Calculated properties

| crystal | case | method | result |
|---|---|---|---|
| gaseous tBu-amd | name: the neutral radical of the N,N'-di-tert-butylacetamidinato ligand | ωB97X-D3(BJ) | shortest C-H bond length 1.097 Å; longest C-H bond length 1.102 Å; shortest C-C bond length 1.521 Å; longest C-C bond length 1.539 Å; shortest C-N bond length 1.316 Å; longest C-N bond length 1.467 Å |
| gaseous TMCTS⁺ | doublet, cation of: 2,4,6,8-tetramethylcyclotetrasiloxane | ωB97X-D3(BJ) | shortest C-H bond length 1.097 Å; longest C-H bond length 1.102 Å; shortest Si-C bond length 1.833 Å; longest Si-C bond length 2.170 Å; shortest Si-H bond length 1.470 Å; longest Si-H bond length 1.480 Å |
| gaseous Hmmp⁺ | doublet, cation of: 1-methoxy-2-methyl-2-propanol | ωB97X-D3(BJ) | shortest C-H bond length 1.096 Å; longest C-H bond length 1.104 Å; shortest C-O bond length 1.309 Å; longest C-O bond length 1.446 Å; shortest C-C bond length 1.507 Å; longest C-C bond length 1.977 Å |
| gaseous SMe | name: methanethiyl radical | ωB97X-D3(BJ) | shortest C-H bond length 1.091 Å; longest C-H bond length 1.096 Å; C-S distance 1.786 Å |